First-principles data

Crystal  Case  Method  WBI of the Si–O bond to the leaving group  IAO partial charge of the central Si [e]  q_IAO(leaving O) [e]
the first intermediate in the aqueous cleavage of the Si-O bond of SiF3-OSi(OH)3 (a cluster model of SiO2) by acetic acid  3 further explicit waters, etchant at 1 mol/L, associative path; at this point: adduct  ωB97M-V/SMD//B3LYP-D4  0.72  2.04  -1.03
intermediate in the aqueous cleavage of the Si-O bond of Si(NH2)2(OH)-OSiH3 (a cluster model of silicon oxynitride) by H2PO4⁻  3 further explicit waters, etchant at 1 mol/L, associative path; at this point: adduct  ωB97M-V/SMD//B3LYP-D4  0.67  1.80  -1.02